First-principles data

At the DFT (PBE) level, AlIn2GaN2As2 (P2) shows an In–neighbour distance averaged over the 2 closest atoms of 2.321 Å and an Al–neighbour distance averaged over the 2 closest atoms of 1.947 Å.